formula & space group & functional & result \\
\hline
Ca2ZnTe3 & Immm & mTASK & effective mass of electrons 0.85 m₀ \\
Ti2Co4InAl & P4/mmm & PBEsol+DMFT & largest long-lived d-shell local moment in the paramagnetic state 0.319 μB; maximum short-time (τ = 0) d-shell moment 1.613 μB; effective mass enhancement 1.613 \\